First-principles data

Compound & System & Functional & Remark & C_Q(¹⁷O) [MHz] \\
\hline
amorphous InGaZnO4 with a low mass density of 5.53 g cm⁻³ & O atom (bonded to 3 Ga at 1.84 to 1.86 Å), pristine structure from quench run 1 & r2SCAN with semicore states & such values missed their lab check; a learned potential made the glass & 5.00 \\